Simulation summary

compound & space group & method & result \\
\hline
SnSi2GeO8 & P-1 & LDA+U & electron effective mass 0.33 m_0 \\
TaMo₂CuAl₇ & Cm, monoclinic & PBEsol & E_f -0.23 eV/atom \\
ordered In₀.₇₅Ga₀.₂₅P & R3m, rhombohedral & PBEsol & E_f -0.23 eV/atom \\
KNiPS₄ & P4₂/mnm, tetragonal & r2SCAN & volume 26.5 Å³/atom \\